First-principles data

ordered Ca3Fe2Zr1.75Ti0.25SiO12 (P-1, No. 2), gap: own, wavelength: 589, thickness: 500
functional: r²SCAN+U with independent particles and r²SCAN+U's gap, where absorption reaches 1 per μm
photon energy at α = 1 × 10⁴ cm⁻¹: 3.24 eV